Calculated properties

Compound & Space group & Case & Functional & Remark & net unpaired spin inside the atomic Voronoi polyhedron [electrons] \\
\hline
zinc-blende SiGe & F-43m & Au on Si's site, an ordered alloy, charge +1, spin 1, about C1 symmetry, nucleus: Si with 4 Ge at 2.38 to 2.40 Å, 3.99 Å from the atom with the most spin & DD-PBE0 on HSE06 geometries & the ground state is unsure & 0.038 \\
C & Fd-3m & N on C's site next to S on C's site, charge +2, spin 1/2, about C3v symmetry, nucleus: C with 4 C at 1.52 to 1.55 Å, 4.26 Å from the atom with the most spin, mean of 3 alike & r²SCAN on HSE06 geometries & - & 0.019 \\
m-hafnium oxide & - & Nb$_{\mathrm{Hf}}$-Sc$_{\mathrm{Hf}}$, charge -1, spin 1/2, about C1 symmetry, nucleus: Hf with 7 O at 2.02 to 2.26 Å, 3.39 Å from the atom with the most spin & PBEsol on HSE06 geometries & - & 0.012 \\
sinoite (disilicon dinitride oxide) & - & vanadium substitutional on silicon, charge -2, spin 3/2, about C1 symmetry, nucleus: Si with 1 O at 1.64 Å and 3 N at 1.65 to 1.75 Å, 3.06 Å from the atom with the most spin & r²SCAN on HSE06 geometries & - & 0.009 \\